Calculations on carbon on the nitrogen site neighboring a missing nitrogen atom in AlN (aluminium nitride) (charge +1, spin 1/2, about Cs symmetry, nucleus: N with 4 Al at 1.89 to 1.92 Å, 3.7 Å from the atom with the most spin) with r²SCAN on HSE06 geometries yield a ¹⁴N quadrupole coupling constant e²qQ/h of 0.64 MHz and a Voronoi spin population of the atom of 0.035 electrons.
Calculations on a missing silicon atom neighboring oxygen in an interstitial position in beta-trisilicon tetranitride (charge -3, spin 1/2, about Cs symmetry, nucleus: N with 1 O at 1.33 Å and 2 Si at 1.75 Å, 1.33 Å from the atom with the most spin) with r²SCAN on HSE06 geometries yield a ¹⁴N quadrupole coupling constant e²qQ/h of 4.18 MHz and a Voronoi spin population of the atom of 0.269 electrons.
Calculations on nitrogen in an interstitial position in Si (elemental silicon) (charge 0, spin 1/2, about Cs symmetry, nucleus: N with 3 Si at 1.73 to 1.78 Å, part of the defect, 1.73 Å from the atom with the most spin) with DD-PBE0 on HSE06 geometries yield a ¹⁴N quadrupole coupling constant e²qQ/h of -2.40 MHz and a Voronoi spin population of the atom of 0.018 electrons.
With r²SCAN on HSE06 geometries, we obtain for N on O's site next to a vacancy of O in beta-Ga2O3 (space group C2/m) (charge +2, spin 1/2, on the O site with 4 Ga at a mean 2.01 Å and the O site with 3 Ga at a mean 1.87 Å, about C1 symmetry, nucleus: N with 3 Ga at 1.89 to 1.93 Å, part of the defect and with the most spin) a ¹⁴N quadrupole coupling constant e²qQ/h of 3.80 MHz and a Voronoi spin population of the atom of 0.862 electrons.
With r²SCAN on HSE06 geometries, we obtain for nitrogen on the oxygen site in c-diindium trioxide (charge 0, spin 1/2, about C1 symmetry, nucleus: N with 4 In at 2.13 to 2.48 Å, part of the defect and with the most spin) a ¹⁴N quadrupole coupling constant e²qQ/h of 5.14 MHz and a Voronoi spin population of the atom of 0.809 electrons.
Calculations on F on N's site in wurtzite GaN (space group P63mc) (charge +1, spin 1/2, about Cs symmetry, nucleus: N with 4 Ga at 1.91 to 1.97 Å, 3.77 Å from the atom with the most spin, mean of 2 alike) with r²SCAN on HSE06 geometries (remark: this charge is never the stable one) yield a ¹⁴N quadrupole coupling constant e²qQ/h of 0.45 MHz and a Voronoi spin population of the atom of 0.016 electrons.
With r²SCAN on HSE06 geometries, we obtain for an oxygen–silicon divacancy in sinoite (disilicon dinitride oxide) (charge -3, spin 1/2, about C1 symmetry, nucleus: N with 3 Si at 1.72 to 1.75 Å, 1.75 Å from the atom with the most spin) a ¹⁴N quadrupole coupling constant e²qQ/h of -2.20 MHz and a Voronoi spin population of the atom of 0.064 electrons.
With r²SCAN on HSE06 geometries, we obtain for nitrogen on the oxygen site neighboring a missing oxygen atom in baddeleyite-type hafnium(IV) oxide (charge 0, spin 1/2, on the O site with 4 Hf at a mean 2.20 Å and the O site with 3 Hf at a mean 2.08 Å, about C1 symmetry, nucleus: N with 4 Hf at 2.08 to 2.20 Å, part of the defect, 4.38 Å from the atom with the most spin) (remark: the sign means little, as η is near 1) a ¹⁴N quadrupole coupling constant e²qQ/h of 0.76 MHz.
Calculations on hydrogen in an interstitial position neighboring hydrogen in an interstitial position in h-boron nitride (at the measured lattice, charge +1, spin 1/2, about Cs symmetry, nucleus: N with 3 B at 1.46 Å, 1.86 Å from the atom with the most spin) with r²SCAN on HSE06 geometries (remark: this charge is never the stable one) yield a ¹⁴N quadrupole coupling constant e²qQ/h of 0.89 MHz and a Voronoi spin population of the atom of 0.156 electrons.
Calculations on nitrogen on the oxygen site neighboring nitrogen on the oxygen site in ZnO (zinc monoxide) (charge -1, spin 1/2, about Cs symmetry, nucleus: N with 4 Zn at 1.93 to 1.96 Å, part of the defect and with the most spin, mean of 2 alike) with r²SCAN on HSE06 geometries yield a ¹⁴N quadrupole coupling constant e²qQ/h of 2.75 MHz and a Voronoi spin population of the atom of 0.358 electrons.
With r²SCAN on HSE06 geometries, we obtain for nitrogen on the carbon site neighboring a missing silicon atom in 4H-carborundum (4H polytype, charge -2, spin 1/2, on the hexagonal site of C and the quasi-cubic site of Si, about C1 symmetry, nucleus: N with 3 Si at 1.76 to 1.77 Å, part of the defect, 3.49 Å from the atom with the most spin) a ¹⁴N quadrupole coupling constant e²qQ/h of -2.70 MHz and a Voronoi spin population of the atom of 0.006 electrons.
With r²SCAN on HSE06 geometries, we obtain for nitrogen in an interstitial position in GaAs (gallium monoarsenide) (charge 0, spin 1/2, about C2v symmetry, nucleus: N with 1 As at 1.78 Å and 2 Ga at 1.91 to 1.92 Å, part of the defect, 1.78 Å from the atom with the most spin) a ¹⁴N quadrupole coupling constant e²qQ/h of -4.32 MHz and a Voronoi spin population of the atom of 0.071 electrons.
With r²SCAN on HSE06 geometries, we obtain for N on O's site next to N on O's site in InGaZnO4 (space group P2/m) (Ga and Zn ordered in rows, charge +3, spin 1/2, on the O site with 2 Ga and 2 Zn at a mean 1.99 Å and the O site with 1 Ga and 3 In at a mean 2.15 Å, about Cs symmetry, nucleus: N with 1 N at 1.18 Å and 1 In at 2.35 Å, part of the defect and with the most spin) a ¹⁴N quadrupole coupling constant e²qQ/h of 4.77 MHz and a Voronoi spin population of the atom of 0.489 electrons.
Calculations on nitrogen on the oxygen site neighboring a missing oxygen atom in tetragonal germanium(IV) oxide (charge +2, spin 1/2, about C2v symmetry, nucleus: N with 3 Ge at 1.86 to 2.11 Å, part of the defect and with the most spin) with r²SCAN on HSE06 geometries yield a ¹⁴N quadrupole coupling constant e²qQ/h of 2.56 MHz and a Voronoi spin population of the atom of 0.870 electrons.